{"compound": "Fe15GaGe4", "space_group": "P4/mmm, #123", "system": "germanium-site silicon (site 2 of 2), 25% Si-doped", "method": "r2SCAN+rVV10", "electronic density of states near the Fermi level (within about 0.4 eV) [states/eV per atom]": 0.470, "spin polarisation of the electronic states near the Fermi level [%]": -4.11, "total spin magnetic moment of the cell [μ_B]": 38.09, "largest local magnetic moment (spin contribution) [μ_B]": 2.732}
{"compound": "ZrGeO4", "space_group": "I41/a", "system": "Ga substituting for Zr, 1 in 8", "method": "DFT (r2SCAN)", "lattice constant a [angstrom]": 4.848, "cell length c [angstrom]": 10.64, "average nearest-neighbor distance at the 8-coordinate dopant site [angstrom]": 2.182, "relative change in volume per atom [%]": -0.585}
{"compound": "S3Sr2Y", "space_group": "P-3m1, #164", "method": "SevenNet-0 (machine-learned potential)", "frequency of the lowest Γ-point optical mode (negative values denote imaginary frequencies) [1/cm]": 84.17}
{"compound": "GeSSe2Sn", "space_group": "P2_1, #4", "method": "r2SCAN-L", "remark": "doubtful: it includes the strain energy of another functional's geometry", "heat of formation [eV atom⁻¹]": -0.38}
{"compound": "Ag3VS3Se", "space_group": "R3m", "system": "neutral V interstitial, 32-atom cell", "method": "DFT (r2SCAN)", "total spin magnetic moment of the cell [μ_B]": 5.004, "largest local magnetic moment (spin contribution) [μ_B]": 2.492}
{"compound": "Co5Ga6Ni", "system": "(010) slab, thickness ≈ 12 Å, indexed as {110} in the underlying cubic cell, Fe substituted for the outermost Co", "method": "DFT (PBEsol)", "electron work function [eV]": 4.74}
{"compound": "BaGe4Pd4 (001)", "space_group": "I4/m, #87", "system": "4.8 Å thin film", "method": "hybrid DFT (HSE06)", "VBM depth below vacuum [eV]": 4.88}
{"compound": "Br2Cl3InK4", "space_group": "C2/m, #12", "method": "SCAN+rVV10", "remark": "doubtful: it includes the strain energy of another functional's geometry", "alloy formation enthalpy from the I4/m parent compounds K4InBr5 and K4InCl5 [meV atom⁻¹]": 6.540}
{"compound": "Al4MnNi2", "space_group": "R-3m, #166", "system": "nickel-site silver, 1 of 8 replaced", "method": "DFT (PBEsol)", "lattice constant a [angstrom]": 4.070, "cell length c [angstrom]": 19.68, "average nearest-neighbor distance at the 11-coordinate dopant site [angstrom]": 2.670, "relative change in volume per atom [%]": 2.351}
{"compound": "LaIrRhSb2", "space_group": "P4/nmm", "method": "PBEsol+DMFT", "max. long-lived d moment (PM state) [μ_B]": 0.142, "maximum short-time (τ = 0) d-shell moment [μ_B]": 1.159, "m*/m_band": 1.083}
{"compound": "AlAsGaN (100)", "space_group": "Pmn2_1, #31", "system": "13.9 Å thin film", "method": "DFT (LDA)", "E_vac − E_CBM [eV]": 4.33}
{"compound": "CoPt3Si4Ti4", "space_group": "Pm, #6", "system": "platinum-site palladium (site 2 of 3), 1 of 6 replaced", "method": "DFT (LDA)", "electronic density of states near the Fermi level (within about 0.4 eV) [states/eV per atom]": 0.601}